parallel bilayer of GaSe-type AlSe on HfSe2 sliding from AbC AbbA to AbC BccB stacking, site order bottom to top, uppercase = anion, coherently strained layers / r2SCAN+rVV10 (remark: not checked against measurements) / sliding barrier out of AbC AbbA stacking 18.99 meV per unit cell / activation energy for interlayer sliding per unit area from AbC AbbA stacking 1.563 meV Å⁻² / sliding barrier per unit cell out of AbC BccB stacking 7.87 meV per unit cell / peak interlayer shear stress (out of AbC AbbA stacking) 335 MPa
bilayer of GaSe-type In2SeTe (Se-In-In-Te from the bottom) sliding from AbbA BaaB to AbbA CbbC stacking, site order: bottom to top, uppercase = anion / r2SCAN+rVV10 (remark: not checked against measurements) / sliding barrier height leaving AbbA BaaB stacking 19.48 meV per unit cell / peak interlayer shear stress (out of AbbA CbbC stacking) 302 MPa
parallel bilayer heterostructure with the top MgBr2 layer translated over the bottom GaSe layer from AbbA BcA to AbbA CaB stacking, site order bottom to top, uppercase = anion, coherently strained layers / r2SCAN+rVV10 (remark: not checked against measurements) / interlayer sliding barrier from the AbbA BcA stacking 12.00 meV per unit cell / sliding barrier per area (out of AbbA BcA stacking) 0.973 meV/Å² / ΔE_slide out of AbbA CaB stacking 10.68 meV per unit cell
bilayer of α-In2Se3-type In2S3 (fourfold side down) on α-In2Se3-type In2S3 (fourfold side up) sliding from AcBbA BcCaB to AcBbA CaAbC stacking, anion sites in capitals, lowest plane first, at a biaxial strain of -2% / r2SCAN+rVV10 (remark: not checked against measurements; a layer's own planes slip at some shifts, so it may keep its form only by symmetry; a change to the β form may be easier than sliding) / energy barrier for interlayer sliding 17.11 meV per unit cell / interlayer sliding barrier per unit area 1.375 meV Å⁻²